Crystal  Space group  Case  Method  Remark  Result
diamond cubic Si  Fd-3m  interstitial Fe next to interstitial H, charge +1, Cs symmetry, local vibrational mode: the 2nd highest of 2, mainly a stretch of Si-H  DFT-r2SCAN  -  KE(defect H)/KE(mode) 0.98; angle between ⟨100⟩ and the displacement of the defect H atom 20 deg
bixbyite In2O3  No. 206  In-site Ru (Ru_In), charge +2, spin 3/2, on the In site with 6 O at a mean 2.18 Å, about S6 symmetry, nucleus: O with 1 Ru at 1.96 Å and 3 In at 2.24 to 2.33 Å, 1.96 Å from the atom with the most spin, mean of 6 alike  DFT-HSE06  -  site-projected net spin of p character (PAW sphere) 0.064 electrons
monoclinic Hf1 O4 Zr1  No. 7  oxygen–zirconium divacancy (V_O–V_Zr), polar orthorhombic phase, Hf and Zr in alternate (001) planes, charge -2, on the O site with 2 Zr at 2.04 to 2.16 Å and 1 Hf at 2.13 Å, atom: Zr with 6 O at 2.00 to 2.26 Å, 2.4 Å from the defect  HSE06 ΔSCF on r2SCAN geometries  such values missed their lab check, which had only other elements  binding-energy shift of the Zr 3d photoemission peak from its position in the defect-free material -0.19 eV
one N atom replacing one O atom in a-InGaZnO4  -  average over sites  DFT-HSE06  a learned potential made the glass; not checked against measurements, and a related check on crystals missed; a single hole may be bound too weakly  charge-state transition level (+1/0) under the CBM 1.01 eV; charge-state transition level (0/−1) under the CBM 0.84 eV; charge-state transition level (+1/0) referenced to the VBM 1.48 eV; charge-state transition level (0/−1) referenced to the VBM 1.65 eV
gas-phase reaction Al(CH3CH(CH3)O)(CH3)2 + Si(CH3)(OSiH3)3 → Al(CH3)3 + Si(OSiH3)3(OCH(CH3)2)  -  second reactant: a molecular model of a methyl; surface modeled: a low-k organosilicate  ωB97M-V//ωB97X-D3(BJ)  another of the model's groups binds in the highest saddle, which may lie too low  Eckart tunneling coefficient of the highest-lying transition state at 100 °C 1; Eckart tunneling coefficient of the highest-lying transition state at 200 °C 1; Eckart tunneling coefficient of the highest-lying transition state at 300 °C 1; Eckart tunneling coefficient of the highest-lying transition state at 400 °C 1
amorphous Si3N4 film surface with NH2 and NH site densities of 4.3 and 4.3 nm⁻², respectively  -  reaction [C2H3O2]* + MoO2Cl2 → Cl* + [C2H3O2]MoO2Cl at a full inhibitor layer of acetic acid (bound by AcOH + NH2* → C2H3O2* + NH3; 4.3 per nm²), less one molecule per cell,, cell footprint 1.16 nm², gas pressure set to 10 Pa  transition-state theory on optB88-vdW//r2SCAN+rVV10  not checked against measurements; from a constrained structure, not a true saddle; its edge-sharing tetrahedra may be unusually reactive; one patch of a glass that a learned potential made; the slab has a lower form; with estimated vibrations  log k (base 10, k in s⁻¹) for the surface reaction from the adsorbed state at 400 °C -0.9
interstitial nitrogen impurity just beneath the (111) face of platinum  -  N coverage 4.2 atoms/nm² (2 per cell), most weakly bound atom at its most stable subsurface site within 2.15 Å of the surface, the rest staying adsorbed  BEEF-vdW on rescaled rev-vdW-DF2 geometries  the same calculation in rev-vdW-DF2 missed its lab check on pure metals; reference state: metastable, as a structure with two adatoms bonded lies lower  energy with respect to surface-adsorbed N 0.64 eV
AlN (wurtzite), B content 12.5% and Gd content 12.5% of cation sites  -  zero stress, one Al36B6Gd6N48 special quasirandom structure (SQS)  DFT-r2SCAN  -  ε11^S (static, ⊥ c) 10.14; εzz (static, z ∥ c) at constant strain 11.22
P adsorbed on free-standing single-layer 2H-MoS2  -  -  DFT-HSE06  the same atoms are lower as another defect; not checked against measurements  formation energy when neutral (from black P) 2.91 eV
hydroxylated (-111) surface of monoclinic ZrO2, with 4.5 bridging OH groups per nm²  -  reaction O-H* + Zr(NMe2)4 → O-Zr(NMe2)3* + HNMe2 (Zr(NMe2)4 = tetrakis(dimethylamido)zirconium) at a full inhibitor layer of bis(dimethylamino)dimethylsilane (bound by SiMe2(NMe2)2 + H* → SiC4H12N* + C2H7N; 2.3 per nm²), cell footprint 1.33 nm², gas pressure set to 10 Pa  transition-state theory on HSE06-D3(BJ)//r2SCAN+rVV10  not checked against measurements; from a constrained structure, not a true saddle; the reference layer relaxed to a lower form; with estimated vibrations  log k (base 10, k in s⁻¹) for the surface reaction from the adsorbed state at 250 °C -44.1
cubic C1 Si1  No. 216  interstitial Na atom at a coherent twin interface on the (111) plane, ortho-twin, in the +1 charge state  HSE06 on r2SCAN geometries  not checked against measurements  minimum segregation energy over sites in the planar fault, for the side of the polar fault on which the defect has the lower energy, negative if bound to the fault -1.265 eV
hexagonal Ru  No. 194  compression ∥ [10-10], all other σij = 0  DFT-PBEsol  past the first instability in r2SCAN  true stress in compression at 11.5% strain 68.8 GPa; true stress in compression at 12% strain 69.2 GPa; true stress in compression at 12.5% strain 66.7 GPa; true stress in compression at 12.8% strain 66.4 GPa
gas-phase reaction HfCl3(OiPr) → HfHCl3 + Me2CO  -  -  CCSD(T)//ωB97M-V  not checked against measurements; the saddle lies below the separated products  single-step barrier height in enthalpy at 298 K 201.5 kJ/mol
O-site N dopant in amorphous InGaZnO (In/Ga/Zn = 2/1/2)  -  O site, original bond lengths 1.80 Å (Ga), 1.96 Å (Zn), 2.10 Å (In)  DFT-HSE06  a learned potential made the glass; not checked against measurements, and a related check on crystals missed; one site in one model  ΔE_rxn of O vacancy filling (½N2 reference, charge 0 → -1, EF = EC, negative when favored) 0.89 eV; ΔE_rxn of O vacancy filling (½N2 reference, charge +2 → -1, EF = EC, negative when favored) 0.42 eV
ZB InAs  -  In-site Ag (Ag_In)  r2SCAN+rVV10  -  Q_Bader(Ag), q = -1 0.10 e
hexagonal Os  No. 194  free-standing wire, 0.55 nm across and running along [10-10],, 8-atom repeat unit  RPBE on rescaled r2SCAN geometries  not checked against measurements  energy per atom relative to the bulk crystal at 0 K 2.186 eV atom⁻¹; surface excess energy based on nominal area at 0 K 3.36 J/m²
fluorosilicate glass (SiOF) with 7% F (modelled as Si36F8O68)  -  reaction Si-O + H2 → Si-H + H-O of one molecule with one Si-O bond, at one 1.62 Å bond picked as typical, with the attacked Si bonded to 4 O, and the leaving O to 2 Si at an angle of 128° to the bond  r2SCAN+rVV10  this method missed its lab check on reaction energies; the glass is a bond-switching model  ΔrG at 25 °C and gas partial pressures of 1 bar each 1.78 eV; ΔrG at 400 °C and gas partial pressures of 1 bar each 2.24 eV; ΔrG at 900 °C and gas partial pressures of 1 bar each 2.86 eV
CH3CH on β-Mo2N(001) with both Mo and N atoms in the terminating layer  -  -  optB88-vdW//rev-vdW-DF2  the same calculation in rev-vdW-DF2 missed its lab check  formation energy referenced to gas-phase CH4 and H2 1.16 eV
ZrO2 in the tetragonal P42/nmc phase with 12.5% yttrium and 12.5% tantalum substitution on the cation sublattice  -  zero stress, one Zr24Y4Ta4O64 special quasirandom structure (SQS)  DFT-r2SCAN  the same calculation in r2SCAN+rVV10 missed its lab check  ⟨ε^S⟩, static relative permittivity 38.7; smallest principal component of the clamped static dielectric tensor 23.2; intermediate principal static dielectric constant at constant strain 45.7; largest eigenvalue of the static dielectric tensor at fixed strain 47.3
freestanding (110)-oriented monoclinic HfO2 (P21/c) thin film with a thickness of 8 cation layers  -  3 HF adsorbed on each surface per 38 Å² cell  r2SCAN+rVV10  not checked against measurements  surface stress component parallel to the 5.25 Å lattice vector (positive = tensile) 0.65 N/m; tension-positive surface stress at right angles to the cell's 5.25 Å side -0.07 N/m; magnitude of the shear component of the surface stress along the 5.25 Å axis 0.23 N/m
gaseous Mo(CO)3(PMe3)⁺  -  doublet, cation of: tricarbonyl(trimethylphosphine)molybdenum  ωB97X-D3(BJ)  -  net Hirshfeld charge on the Mo atom 0.47 e; minimum Hirshfeld fragment charge of one carbonyl ligand 0.01 e; most positive Hirshfeld charge on a single CO ligand 0.04 e; Hirshfeld charge on the trimethylphosphine ligand 0.47 e; Mo Hirshfeld spin population 0.78; min. Hirshfeld spin on one CO ligand -0.01
amorphous oxide with a metal composition of In:Ga:Zn = 1:3:6  -  Ga atom (bonded to 4 O; 2.92 Å from the defect) at an O vacancy holding one H (charge +1; as H on metal; the missing O was bonded to 1 In, 2 Ga and 1 Zn; nearest metals Ga at 1.8 Å, Zn at 1.9 Å, In at 2.6 Å, Ga at 2.9 Å and Ga at 3.3 Å)  DFT-r2SCAN  not checked against measurements; a learned potential made the glass; includes a lasting rearrangement of the glass; without the cell's charged background, about 0.2 eV higher per unit of positive charge; with the core hole its sign may differ  Ga 1s binding energy shift in the initial-state approximation, relative to the Ga mean in the pristine film -0.05 eV; defect-induced initial-state shift in the Ga 1s binding energy of the same atom -0.17 eV
atomic Si on the Si-terminated TaSi2(10-12) surface  -  supercell area of 1.53 nm²  rev-vdW-DF2  not checked against measurements; the surface itself rearranges  average formation energy per adsorbed species at 11.8 per square nanometre, relative to SiH4 and H2 in the gas phase -0.20 eV
w-AlN with 16.7% B on the cation sublattice, ordered as complete columns parallel to c  -  stress-free conditions, Al40B8N48 computational cell, 48 formula units reversing polarization by the lowest-barrier unconstrained path located  DFT (LDA)  not checked against measurements  energy barrier to polarisation reversal, ΔEb 91.2 meV per formula unit